When CuNiAl$_{12}$ in R-3 is calculated with optB86b-vdW, the DOS within ~0.4 eV of E$_F$ is 0.393 states/eV per atom.

We ran r2SCAN on LaScAl$_2$O$_6$ in P4/mmm (+2.25% shear strain between [100] and [001]) and found that its reciprocal of the direction-averaged inverse hole effective mass is 0.791 m0, its E$_{strained}$ − E$_{unstrained}$ is 2.306 meV/atom and its shearing stress is 3.249 GPa.